{"formula": "monoclinic Pt₁₇NiS₃₆", "sg": "P2/m, no. 10", "xc": "r2SCAN+rVV10", "net moment [μB per atom]": 0.00}
{"formula": "hexagonal Ga₆YSb₃Se₆", "sg": "P6₃mc, no. 186", "xc": "r2SCAN+rVV10", "net moment [μB per atom]": 0.00}
{"formula": "monoclinic Bi₆LaSbS₁₂", "sg": "P2₁/m, no. 11", "xc": "r2SCAN+rVV10", "net moment [μB per atom]": 0.00}
{"formula": "orthorhombic Ga₂Pt₃GeSi₃", "sg": "Imm2, no. 44", "xc": "r2SCAN", "net moment [μB per atom]": 0.00}